{"formula": "AgTa3", "sg": "Pm-3n", "xc": "HSE06", "N(E) within ~0.4 eV of E_F [states/eV per atom]": 1.028}
{"formula": "CuNpRbS3", "sg": "Cmcm", "xc": "MACE-MPA-0 (machine-learned potential)", "heat of formation [eV/atom]": -1.2}
{"formula": "(100)-oriented CrNa3O4 surface", "sg": "I-42m", "case": "10.0 Å thin film", "xc": "HSE06", "ionization energy [eV]": 4.6}
{"formula": "InPd6Fe", "sg": "P4/mmm", "case": "Ru substituting for Fe, substitution level 1/4", "xc": "PBEsol", "N(E) within ~0.4 eV of E_F [states/eV per atom]": 0.831, "spin polarization near the Fermi level [%]": -16.56, "total magnetic moment per cell [Bohr magnetons]": 15.24, "highest spin magnetic moment among all atomic sites [Bohr magnetons]": 3.347}
{"formula": "RhLiNa2H6", "sg": "Fm-3m", "xc": "r2SCAN", "average volume per atom [A^3/atom]": 9}
{"formula": "scandium monochloride (ScCl)", "sg": "R-3m", "case": "two-dimensional crystal, 2 monolayers", "xc": "r²SCAN+rVV10", "work function φ [eV]": 4.4}
{"formula": "Ga5In2Sb7", "sg": "I-4m2", "case": "Si substituting for Ga (site 1 of 3), substitution level 1/10", "xc": "LDA", "remark": "doubtful: it includes the strain energy of another functional's geometry", "energy of substitution [eV]": 1.2}
{"formula": "SrSiO3", "sg": "Pm-3m", "case": "Bi substituting for Sr, 1 in 8", "xc": "r2SCAN", "theoretical widest band gap in the vicinity of the Fermi level [eV]": 3.395, "theoretical occupied-unoccupied gap [eV]": 0.000}
{"formula": "NiPtW6", "sg": "P4/mmm", "case": "neutral antisite Ni on the Pt sublattice, pure-element reservoirs, 32-atom supercell", "xc": "HSE06", "remark": "doubtful: it includes the strain energy of another functional's geometry", "formation enthalpy [eV]": 1.3}
{"formula": "Ba2IrO6", "sg": "P63mc", "case": "neutral Ba vacancy (site 1 of 2), 54-atom cell", "xc": "HSE06", "N(E) within ~0.4 eV of E_F [states/eV per atom]": 0.454}
{"formula": "SrB2C2", "sg": "P4/mbm", "case": "(100) surface, 10.8 Å film", "xc": "HSEsol+SOC", "conduction band minimum below the vacuum level [eV]": 3.7}
{"formula": "Ga5AlN5As", "sg": "P3m1", "case": "Cd substituting for Ga (site 1 of 5), 1 in 20", "xc": "LDA", "remark": "doubtful: it includes the strain energy of another functional's geometry", "energy of substitution [eV]": 1.8}
{"formula": "(010)-oriented AlV3 surface", "sg": "Cmmm", "case": "8.5 Å thin film", "observed": "bulk AlV3 (A15, Pm-3n): band gap 0 eV (a metal, no gap)", "xc": "PBEsol", "theoretical E_g [eV]": 0.0}
{"formula": "(11-20)-oriented In2AuNiPd surface", "sg": "P3m1", "case": "8.7 Å thin film", "xc": "PBEsol", "remark": "doubtful", "N(E) within ~0.2 eV of E_F [states/eV per atom]": 0.533}
{"formula": "In3Au12Cr", "sg": "P4/mmm", "case": "neutral vacancy on the In sublattice (site 1 of 2), pure-element reservoirs, 32-atom supercell", "xc": "r²SCAN+rVV10", "remark": "doubtful: it includes the strain energy of another functional's geometry", "formation enthalpy [eV]": 1.1}
{"formula": "Ca2KO6I", "sg": "R3", "case": "Cs substituting for K, substitution level 1/4", "xc": "DD-r²SCANH", "theoretical widest band gap in the vicinity of the Fermi level [eV]": 6.169, "theoretical occupied-unoccupied gap [eV]": 6.169}